Computed values

copper monoxide (No. 131) (biaxially strained by -4.5% in the (001) plane, cell otherwise fixed) was studied in DFT-PBE, where its mean nearest-neighbor separation equals 1.908 Å, its shortest Cu–neighbor distance in the first coordination shell equals 1.908 Å and its maximum distance from Cu to its first-shell neighbors equals 1.908 Å.